First-principles data

r2SCAN with half a core hole gives an O atom (neighbours Ga at 1.81 Å (which has 4 O), In at 2.04 Å (4 O), Zn at 2.40 Å (5 O); 3.43 Å from the defect) at an O vacancy (charge 0; the missing O was bonded to 1 In and 2 Zn; nearest metals In at 2.0 Å, Zn at 2.2 Å, Zn at 2.6 Å, Ga at 3.1 Å and Ga at 3.3 Å) in a-InGaZnO4 at a low density of 4.75 g/cm³ (remark: such values missed their lab check; a learned potential made the glass; includes a lasting rearrangement of the glass) a shift of the onset of the O K-edge absorption (relative to the same atom without the defect) of -0.68 eV and a shift of the centroid of the O K-edge absorption (relative to the same atom without the defect) of -0.33 eV.